Computed values

Formula; Space group; System; Method; Remark; Result; observed
tetragonal Fe2IrAl3; P4/mmm, tetragonal; -; MACE-MPA-0 (machine-learned potential); without LO-TO splitting; top optical phonon 327 cm⁻¹; -
trigonal Ca2PdAu3In2; P3m1, trigonal; neutral gold vacancy (next to 1 Au, 4 Ca, 3 In and 3 Pd), 32-atom supercell, referenced to the pure elements; rMS-RPBEl; doubtful: it includes the strain energy of another functional's geometry; defect formation energy 1.16 eV; -
(010) monoclinic Pb5HgTe6 surface; C2/m, monoclinic; slab thickness = 13.5 Å; r²SCAN; -; "mean distance to the nearest neighbour 2.976 Å; distance between the film's outermost nuclei 12.11 Å; shortest distance between two atoms 2.673 Å"; -
hexagonal Y6AlTe2; P-62m, hexagonal; neutral tellurium antisite on the yttrium site (11-fold site), cell size N_atoms = 27; r²SCAN; -; "mean outward shift of the defect site's first shell of neighbours -0.032 Å; largest shift of a host atom 0.918 Å"; -
monoclinic In3AlP3Sb; Pm, monoclinic; neutral antimony self-interstitial, cell size N_atoms = 32; r²SCAN; doubtful: the moment doesn't fit the electron count, so bands are partly filled on this k-mesh; "net spin moment of the cell 0.833 μB; largest spin moment on one atom 0.212 μB"; -
TaSn2; P3212; Ge substituting for Sn, 1 in 18; LDA; -; density of states within about 0.4 eV of the Fermi level 0.415 states/eV per atom; -
(100) monoclinic Sr3Au2In7 surface; C2/m, monoclinic; slab thickness = 15.0 Å; BEEF-vdW; doubtful: it includes the strain energy of another functional's geometry; surface energy 0.50 J/m²; -
monoclinic Cd3Hg4Te7; Cm, monoclinic; silver atom occupying a mercury lattice site (site 2 of 4), 1 out of 8; r2SCAN+D4; -; substitution energy 0.57 eV; -
orthorhombic ZrPdSi; Pnma, orthorhombic; copper atom occupying a palladium lattice site, 25% Cu doping; HSE06; -; calculated gap between filled and empty levels 0.000 eV; -
Na7Ag5Sb4O16; P2; -; HSE06; -; mean electron mass 0.42 electron masses; -
tetragonal RhPt; I41/amd, tetragonal; -; HSE06; -; density of states within about 0.4 eV of the Fermi level 1.185 states/eV per atom; -
cubic UAgCu4; F-43m, cubic; -; r2SCAN+SOC; not the ground state; "density of states within about 0.4 eV of the Fermi level 0.709 states/eV per atom; largest spin moment on one atom 2.080 μB; largest orbital moment on one atom, in size 1.242 μB"; -
LaCrAs2; R-3m; (11-20) surface, 4.0 Å film; PBEsol+DMFT; -; "largest lasting moment of a d shell in the paramagnet 3.498 μB; largest instantaneous moment of a d shell 3.731 μB"; -
monoclinic HfScAl3; C2, monoclinic; -; PET-OMat-S (machine-learned potential); -; energy of formation -0.42 eV per atom; -
tetragonal Ag2CuSbTe4; I-42m, tetragonal; -; PBEsol; without LO-TO splitting; top optical phonon 179 cm⁻¹; -
Sn2GeSi; Pm; (010) surface, 14.8 Å film, hydrogen-capped; N12; doubtful: it includes the strain energy of another functional's geometry; surface energy relative to the bulk and H2 molecules 0.286 J/m²; -
Pd7InBi2Te2; I4/mmm; -; AM05; -; density of states within about 0.4 eV of the Fermi level 0.418 states/eV per atom; -
orthorhombic VRuFePt; Pmmm, orthorhombic; palladium atom occupying a platinum lattice site, 1 out of 8; PBEsol; doubtful; "density of states within about 0.4 eV of the Fermi level 0.887 states/eV per atom; spin polarisation near the Fermi level -18.70 %; net spin moment of the cell 11.51 μB; largest spin moment on one atom 1.914 μB"; -
Sc4SbTeS2; P2/m; -; r2SCAN-L; -; volume 21.2 Å³ per atom; -
(100) tetragonal GaAs surface; P42/mnm, tetragonal; slab thickness = 17.3 Å; PBEsol+D3(BJ); -; electron affinity 4.19 eV; GaAs (F-43m): electron affinity = 4 eV (single crystal, (100) face, photoemission yield spectroscopy)
orthorhombic RhNi4CuAl6; Amm2, orthorhombic; neutral nickel vacancy (site 1 of 4), 24-atom supercell, referenced to the pure elements; rVV10; doubtful: it includes the strain energy of another functional's geometry; defect formation energy 1.21 eV; -
(010) orthorhombic MnFe5Co2 surface; Cmm2, orthorhombic; slab thickness = 9.9 Å; PBEsol; doubtful; net moment 1.89 μB per atom; -
(10-10) hexagonal TaFeB surface; P-62m, hexagonal; slab thickness = 5.1 Å; PBEsol+SOC; -; net moment 0.22 μB per atom; -
Au2BrI; -; sulfur atom occupying an iodine lattice site in a sheet, 1 out of 9; PBEsol; doubtful; work function 4.80 eV; -
ScPt2Zn2Ga2; R-3m; (0001) surface, 20.7 Å film; HSE06; doubtful: it includes the strain energy of another functional's geometry; surface energy 1.29 J/m²; -
IrBiP; P21/c; (110) surface, 8.6 Å film; vdW-DF3-opt1; doubtful: it includes the strain energy of another functional's geometry; surface energy 1.44 J/m²; -
tetragonal Ti4Fe5Al; P4/mmm, tetragonal; -; SevenNet-l3i5 (machine-learned potential); -; "shear modulus (Hill average) 73.98 GPa; Young's modulus (Hill average) 198.9 GPa; elastic constant C11 343.0 GPa; elastic constant C12 147.7 GPa; elastic constant C13 142.2 GPa; elastic constant C33 364.4 GPa"; -
rhombohedral MgZn3Pt6Si2; R3m, rhombohedral; -; r²SCAN; doubtful: the cell and its end members may not have kept one structure; energy of mixing from Mg2Pt3Si and Zn2Pt3Si in the R-3m structure -5.616 meV/atom; -
Mn2GeS4; Fd-3m; neutral Ge-on-Mn antisite, 28-atom cell, from the pure elements; LDA; doubtful: it includes the strain energy of another functional's geometry; defect formation energy -0.06 eV; -
triclinic Ga5Al3P5As3; P1, triclinic; zinc atom occupying an aluminum lattice site (next to 1 As, 1 Ga and 2 P), 1 out of 6; r²SCAN; -; substitution energy 0.97 eV; -
(111) cubic Sc6Sn2N surface; Fm-3m, cubic; slab thickness = 5.1 Å; r2SCAN+D3(BJ)-ATM; -; density of states within about 0.2 eV of the Fermi level 1.130 states/eV per atom; -
rhombohedral LiIrPb2O6; R3, rhombohedral; indium atom occupying a lead lattice site (site 2 of 2), 1 out of 8; r²SCAN; -; density of states within about 0.4 eV of the Fermi level 0.376 states/eV per atom; -